With DFT-LDA, we obtain for the Ba4Rh2AuZn(11-20) surface (P-6m2, no. 187) (6.8 Å film) a WF of 1.81 eV. Calculations on the Pd2AuAg2In2(110) surface (C2/m, no. 12) (11.3 Å film) with DFT (PBEsol) yield a WF of 4.23 eV. With r2SCAN meta-GGA, we obtain for the Ni2HfSi(001) surface (Pmma, no. 51) (12.1 Å film) a WF of 4.02 eV. With r²SCAN+rVV10, we obtain for the LaTiNi2Ge2(11-20) surface (P-3m1, no. 164) (8.2 Å film) a WF of 3.96 eV. Calculations on the MgLa3Al2(110) surface (P4/mmm, no. 123) (5.3 Å film) with HSE06 hybrid DFT yield a WF of 2.57 eV. Calculations on the (100) surface of ScGe2 (scandium digermanide) (Cmcm, no. 63) (5.8 Å film) with r2SCAN meta-GGA yield a WF of 4.08 eV. With HSE06 hybrid DFT, we obtain for the (100) surface of WZnAl2 (I-4m2) (3.7 Å film) a WF of 3.93 eV. With v2-sregTM, we obtain for the VCrIrSi(110) surface (F-43m, no. 216) (8.2 Å film) (remark: doubtful) a WF of 4.78 eV. Calculations on a (100)-oriented film of Y2Mo2Ge2C (about 9 Å thick (on the ordered crystal's own axes), with Nb for the outermost Mo) with DFT (PBEsol) yield a WF of 3.44 eV. Calculations on a (010)-oriented film of SrLa5Ag6 (about 8 Å thick ({110} on the underlying cubic axes)) with vdW-DF-cx yield a WF of 2.47 eV. With WC+SOC, we obtain for the HfSbTe(100) surface (Immm, no. 71) (9.6 Å film) a WF of 4.29 eV. With HSE06 hybrid DFT, we obtain for the Mg2LaZn2(100) surface (I4/mmm, no. 139) (4.3 Å film) a WF of 3.34 eV.